a shorted capacitor of polar (Pca21) Hf0.5Zr0.5O2 (111) between Ru(0001) electrodes (6 cation planes thick, ordered alloy, hcp Ru strained to fit the film, abrupt single-domain model, polarization counted from cubic fluorite, with 1/4 O removed for each outermost cation at its top interface, polarized toward the top interface, planes counted from the interface that the polarization points away from) was studied in r²SCAN+rVV10 (remark: not checked against measurements), where its density of states at the Fermi level in cation plane 1 equals 0.099 per eV per cation, its density of states at the Fermi level in cation plane 2 equals 0.0057 per eV per cation, its density of states at the Fermi level in cation plane 3 equals 0.00030 per eV per cation, its density of states at the Fermi level in cation plane 4 equals 0.00040 per eV per cation, its density of states at the Fermi level in cation plane 5 equals 0.0084 per eV per cation and its density of states at the Fermi level in cation plane 6 equals 0.17 per eV per cation.

Within r²SCAN+rVV10, a short-circuited CoSi₂(001)/Hf₀.₅Zr₀.₅O₂(001)/CoSi₂(001) capacitor with a ferroelectric Pca2_1 film and Co-terminated electrodes (8 cation planes thick, ordered alloy, fluorite-type CoSi2 strained to fit the film, abrupt single-domain model, polarization counted from cubic fluorite, polarized from bottom to top, with one O moved from the film's outermost layer into the electrode at the top interface, one per 53 Å², neutral cell, planes counted from the interface that the polarization points away from) (remark: not checked against measurements; the electrode is strained by up to 5.1%) is found to have a density of states at the Fermi level in cation plane 1 of 0.038 per eV per cation, a density of states at the Fermi level in cation plane 2 of 0.0025 per eV per cation, a density of states at the Fermi level in cation plane 3 of 0.00021 per eV per cation, a density of states at the Fermi level in cation plane 4 of 2.1e-05 per eV per cation, a density of states at the Fermi level in cation plane 5 of 6.9e-05 per eV per cation and a density of states at the Fermi level in cation plane 6 of 0.00075 per eV per cation.